Cs2PdBi2 in Cmcm / r2SCAN+rVV10 / number of electrons in occupied 5p states per Cs atom 6.0 / VBM-referenced center of mass of the occupied Cs 5p partial DOS -9.39 eV / number of electrons in occupied 4d states per Pd atom 9.4 / VBM-referenced center of mass of the occupied Pd 4d partial DOS -1.95 eV / number of electrons in occupied 6s states per Bi atom 1.8 / VBM-referenced center of mass of the occupied Bi 6s partial DOS -10.15 eV
HgGaCl4 in P-1 / r2SCAN+rVV10 / number of electrons in occupied 5d states per Hg atom 10 / VBM-referenced center of mass of the occupied Hg 5d partial DOS -5.12 eV / number of electrons in occupied 4s states per Ga atom 0.9 / VBM-referenced center of mass of the occupied Ga 4s partial DOS -8.32 eV / number of electrons in occupied 4p states per Ga atom 1.5 / number of electrons in occupied 3p states per Cl atom 5.4
monoclinic cesium mercury nitride CsHgN in #12 / r2SCAN+rVV10 / number of electrons in occupied 5p states per Cs atom 6.0 / occupied Cs 5p band center relative to the Fermi level -10.35 eV / number of electrons in occupied 5d states per Hg atom 10 / occupied Hg 5d band center relative to the Fermi level -7.63 eV / number of electrons in occupied 2p states per N atom 3.4 / occupied N 2p band center relative to the Fermi level -7.87 eV
orthorhombic potassium neodymium copper sulfide KNd₂CuS₄ in #63 / DFT (r2SCAN) / number of electrons in occupied 3p states per K atom 6.0 / VBM-referenced center of mass of the occupied K 3p partial DOS -13.57 eV / number of electrons in occupied 5d states per Nd atom 1.9 / number of electrons in occupied 3d states per Cu atom 9.7 / VBM-referenced center of mass of the occupied Cu 3d partial DOS -1.65 eV / number of electrons in occupied 3p states per S atom 4.9
orthorhombic AgO₈ScTe₂ in #65 / DFT (r2SCAN) / number of electrons in occupied 5p states per Te atom 1.3 / occupied Te 5p band center relative to the Fermi level -7.43 eV / number of electrons in occupied 2p states per O atom 4.9 / occupied O 2p band center relative to the Fermi level -4.45 eV
tetragonal lanthanum cobalt iridium nitride La₂CoIrN in #123 / DFT (r2SCAN) / number of electrons in occupied 5d states per Ir atom 8.1 / occupied Ir 5d band center relative to the Fermi level -2.05 eV / number of electrons in occupied 2p states per N atom 4.1 / occupied N 2p band center relative to the Fermi level -4.09 eV
monoclinic rubidium thorium uranium sulfide Rb₂ThUS₆ in #14 / r2SCAN+rVV10 / number of electrons in occupied 4p states per Rb atom 6.0 / VBM-referenced center of mass of the occupied Rb 4p partial DOS -10.00 eV / number of electrons in occupied 6d states per Th atom 2.3 / number of electrons in occupied 5f states per Th atom 0.7 / VBM-referenced center of mass of the occupied Th 5f partial DOS -1.44 eV / number of electrons in occupied 6d states per U atom 2.9
rhombohedral intermetallic La₂MgAl₃ in #166 / DFT (r2SCAN) / number of electrons in occupied 5d states per La atom 2.5 / occupied La 5d band center relative to the Fermi level -1.87 eV / number of electrons in occupied 4f states per La atom 0.1 / occupied La 4f band center relative to the Fermi level -1.24 eV / number of electrons in occupied 3p states per Al atom 2.3 / occupied Al 3p band center relative to the Fermi level -2.42 eV
monoclinic C₁₂H₆Br₂Cu₂FeN₈ in #15 / r2SCAN+rVV10 / number of electrons in occupied 3d states per Cu atom 9.6 / VBM-referenced center of mass of the occupied Cu 3d partial DOS -1.72 eV / number of electrons in occupied 3d states per Fe atom 6.5 / VBM-referenced center of mass of the occupied Fe 3d partial DOS -1.44 eV / number of electrons in occupied 2p states per C atom 2.4 / VBM-referenced center of mass of the occupied C 2p partial DOS -5.70 eV
monoclinic rubidium magnesium neptunium selenide Rb₃Mg₂NpSe₆ in #12 / r2SCAN+rVV10 / number of electrons in occupied 4p states per Rb atom 6.0 / VBM-referenced center of mass of the occupied Rb 4p partial DOS -10.64 eV / number of electrons in occupied 6d states per Np atom 2.5 / number of electrons in occupied 5f states per Np atom 3.9 / VBM-referenced center of mass of the occupied Np 5f partial DOS -0.80 eV / number of electrons in occupied 4p states per Se atom 4.9
La5Ru2Ga in I4/mcm / DFT (r2SCAN) / number of electrons in occupied 5d states per La atom 2.1 / occupied La 5d band center relative to the Fermi level -1.85 eV / number of electrons in occupied 4f states per La atom 0.2 / occupied La 4f band center relative to the Fermi level -1.47 eV / number of electrons in occupied 4d states per Ru atom 7.4 / occupied Ru 4d band center relative to the Fermi level -2.03 eV
Sr2Zn6Ge3 in P-62m / DFT (r2SCAN) / number of electrons in occupied 3d states per Zn atom 10 / occupied Zn 3d band center relative to the Fermi level -7.62 eV / number of electrons in occupied 4s states per Ge atom 1.7 / occupied Ge 4s band center relative to the Fermi level -8.83 eV / number of electrons in occupied 4p states per Ge atom 4.1 / occupied Ge 4p band center relative to the Fermi level -2.78 eV
Y4GaGeTe2 in P2/m / r2SCAN+rVV10 / number of electrons in occupied 5p states per Te atom 4.5 / occupied Te 5p band center relative to the Fermi level -3.51 eV
Y8CoIr2 in C2/m / DFT (r2SCAN) / number of electrons in occupied 4d states per Y atom 2.0 / occupied Y 4d band center relative to the Fermi level -1.76 eV / number of electrons in occupied 3d states per Co atom 8.0 / occupied Co 3d band center relative to the Fermi level -1.84 eV / number of electrons in occupied 5d states per Ir atom 8.1 / occupied Ir 5d band center relative to the Fermi level -2.92 eV
monoclinic intermetallic TaNbWMo₃ in #11 / DFT (r2SCAN) / number of electrons in occupied 5d states per Ta atom 3.9 / occupied Ta 5d band center relative to the Fermi level -2.24 eV / number of electrons in occupied 4d states per Nb atom 4.3 / occupied Nb 4d band center relative to the Fermi level -2.12 eV / number of electrons in occupied 5d states per W atom 4.9 / occupied W 5d band center relative to the Fermi level -2.65 eV
hexagonal intermetallic Pd₂HfGa in #194 / DFT (r2SCAN) / number of electrons in occupied 4d states per Pd atom 9.2 / occupied Pd 4d band center relative to the Fermi level -3.84 eV / number of electrons in occupied 5d states per Hf atom 2.7 / occupied Hf 5d band center relative to the Fermi level -2.65 eV / number of electrons in occupied 4s states per Ga atom 1.2 / occupied Ga 4s band center relative to the Fermi level -6.93 eV